Computed values

An O atom (bonded to 1 In and 2 Ga; 3.08 Å from the defect) at an O vacancy (charge 0; the missing O was bonded to 1 In, 1 Ga and 2 Zn; nearest metals Ga at 1.5 Å, In at 1.9 Å, Zn at 2.2 Å, Zn at 2.5 Å and In at 3.5 Å) in amorphous InGaZnO4 (cooled at 270 K/ps) was studied in HSE06 on r2SCAN geometries (remark: such values missed their lab check; a learned potential made the glass), where its ¹⁷O C_Q equals 4.97 MHz.